{"compound": "α-quartz silica", "system": "H–Sn defect pair (H_i–Sn_Si), charge 0, spin 1/2, about C1 symmetry, nucleus: Si with 4 O at 1.59 to 1.62 Å, 3.3 Å from the atom with the most spin", "method": "HSE06", "remark": "the isotropic part lacks core polarization", "principal ²⁹Si hyperfine value (smallest in size) [MHz]": -8.04, "principal ²⁹Si hyperfine value (middle in size) [MHz]": -8.33, "principal ²⁹Si hyperfine value (largest in size) [MHz]": -12.7}
{"compound": "gas-phase reaction Si(vinyl)(OMe)3 → Si(OMe)3 + vinyl", "method": "CCSD(T)//PBE0-D3(BJ)", "remark": "not checked against measurements", "bond dissociation enthalpy at 298 K [kJ/mol]": 438.4}
{"compound": "the aqueous cleavage of the Si-O bond of Si(OH)3-OSiH3 (a cluster model of SiO2) by water", "system": "no further explicit waters, etchant at 1 mol/L, associative path", "method": "PBE0-D3(BJ)/SMD//B3LYP-D4", "remark": "this method missed its lab check", "Gibbs energy barrier at 25 °C (largest rise from the reactants or any minimum reached first) [kJ/mol]": 139.4, "log10 of the Eyring rate per bond in s⁻¹ (25 °C, in pure water)": -11.6}
{"compound": "gaseous benzaldehyde", "system": "C atom (bonded to H, O and C), isolated gas-phase molecule", "method": "r²SCAN ΔSCF on r²SCAN+rVV10 geometries", "core-level C 1s binding energy (from the vacuum level, calibrated to one measured line) [eV]": 293.03, "core-level C 1s binding-energy shift (relative to C bonded to 4 H in gaseous CH4) [eV]": 2.19, "initial-state part of the C 1s shift (relative to C bonded to 4 H in gaseous CH4) [eV]": 3.05, "final-state (screening) part of the C 1s shift (relative to C bonded to 4 H in gaseous CH4) [eV]": -0.86}
{"compound": "the aqueous cleavage of the Si-O bond of Si(OSiH3)2(NH2)-OSiH3 (a cluster model of silicon oxynitride) by F⁻", "system": "3 further explicit waters, etchant at 1 mol/L, associative path", "method": "LC-ωPBE-D3(BJ)/SMD//B3LYP-D4", "remark": "this method missed its lab check; the change with temperature is unreliable", "log10 of the Eyring rate per bond in s⁻¹ (80 °C, 1 mol/L of etchant)": -1.1}
{"compound": "zinc-blende InP", "space_group": "F-43m", "system": "Ag on In's site, charge -2, no free-carrier scattering, 1e20 defects/cm³", "method": "PBEsol (partly with r²SCAN force constants) + T-matrix and Boltzmann transport", "remark": "the same calculation in r2SCAN missed its lab check on dopants that give free carriers; the defect's scattering is probably a little low; the change in the bonds probably reaches beyond the atoms calculated", "lattice thermal conductivity at 200 K [W/(m K)]": 40.4, "lattice thermal conductivity at 400 K [W/(m K)]": 21.0, "lattice thermal conductivity at 600 K [W/(m K)]": 13.6}
{"compound": "monoclinic zirconia", "system": "S incorporated on the O sublattice (SO), O site with Zr coordination number 3 and average bond distance 2.09 Å, supercell moment 1 μB for charge +1, 0 μB for charge 0", "method": "HISS", "remark": "it has rearranged away from the named sites; one charge is never the lowest (negative U); the host also self-traps holes; from an extrapolated curve; such barriers missed their lab check, and real ones can be far lower", "classical capture barrier from the configuration-coordinate curves (hole capture at charge 0) [eV]": 0.41}
{"compound": "clean (100) surface of TiN", "system": "reaction [C2H3O2]* + Mo(C6H6)2 → [C2H3O2]Mo(C6H6)* + C6H6 at a full inhibitor layer of acetic acid (bound by AcOH → C2H3O2* + ½ H2; 5.6 per nm²), less one molecule per cell,, cell footprint 1.78 nm², gas pressure set to 10 Pa", "method": "transition-state theory on optB88-vdW//r²SCAN+rVV10", "remark": "not checked against measurements; a structure isn't fully relaxed; from a constrained structure, not a true saddle; with estimated vibrations", "log10 of the reaction probability per collision (250 °C)": -26.2}
{"compound": "amorphous InGaZnO_x (In/Ga/Zn molar ratio 1/3/6)", "system": "O atom (bonded to 1 Ga and 3 Zn; 3.23 Å from the defect) at an O vacancy (charge +2; the missing O was bonded to 1 Ga and 3 Zn; nearest metals Zn at 2.2 Å, Ga at 2.5 Å, Zn at 2.6 Å, Zn at 2.7 Å and Zn at 3.4 Å)", "method": "LAK on r²SCAN geometries", "remark": "such values missed their lab check; a learned potential made the glass", "quadrupole coupling C_Q of ¹⁷O [MHz]": -3.12}
{"compound": "OH⁻-induced Si–Si bond breaking in water at a SiHF-Si edge position of the H-passivated Si10 cage mimicking Si(100)", "system": "explicit solvation by 3 further H2O, 1 mol dm⁻³ etchant, by an associative mechanism", "method": "LC-ωPBE-D3(BJ)/SMD//B3LYP-D4", "remark": "this method missed its lab check; rough, as its top isn't a saddle", "Gibbs energy barrier at 25 °C (largest rise from the reactants or any minimum reached first) [kJ/mol]": 44.2, "log10 of the Eyring rate per bond in s⁻¹ (25 °C, 1 mol/L of etchant)": 5.1}
{"compound": "HF2⁻-induced rupture of the Ge–O linkage of Ge(OH)3-OH in aqueous medium", "system": "explicit solvation by 3 further H2O, 1 mol dm⁻³ etchant, by an associative mechanism", "method": "ωB97M-V/C-PCM//B3LYP-D4", "remark": "this method missed its lab check", "Gibbs energy of the reactant complex relative to the separated reactants (25 °C) [kJ/mol]": 4.9, "Gibbs energy of the first transition state relative to the separated reactants (Ge-F forms, 25 °C) [kJ/mol]": 16.2, "Gibbs energy of the first intermediate relative to the separated reactants (adduct, 25 °C) [kJ/mol]": -4.3, "Gibbs energy of the second transition state relative to the separated reactants (2 H transfers, 25 °C) [kJ/mol]": 14.6, "Gibbs energy of the second intermediate relative to the separated reactants (adduct, 25 °C) [kJ/mol]": 8.2, "Gibbs energy of the third transition state relative to the separated reactants (Ge-O breaks, 25 °C) [kJ/mol]": 12.2}
{"compound": "dissociation of an isolated WF3Cl3 molecule into WF3Cl2 and Cl⁻ upon capture of a free electron", "method": "B2GP-PLYP-D3(BJ)//ωB97X-D3(BJ)", "remark": "not checked against measurements", "thermochemical threshold energy at 0 K [eV]": -0.75}